crystal  system  functional  remark  C 1s binding energy (referenced to the vacuum level of the adsorbate-free surface, calibrated to one measured line) [eV]
hydroxylated monoclinic HfO2(-111), with 2.3 terminal OH and 2.3 bridging OH per nm²  C atom (in C11H19O2; bonded to H and 2 C) of reacted 2,2,6,6-tetramethyl-3,5-heptanedione (enol) (split into C11H19O2 (on Hf) and H (on O)), coverage 0.57 per nm²  HSE06 ΔSCF on r2SCAN+rVV10 geometries  its lab check passed, but had no case like this; other products may be lower  289.30